[r2SCAN+U+rVV10] CsCrBr3 in C2/c: effective mass of electrons = 4.10 m₀